DFT results

Calculations on V₂CrRh₅ (space group Amm2, #38) with optB86b-vdW (remark: not the ground state; doubtful: it includes the strain energy of another functional's geometry) yield a mixing enthalpy with respect to Amm2 Cr₃Rh₅ and Amm2 V₃Rh₅ of -40.03 meV/atom.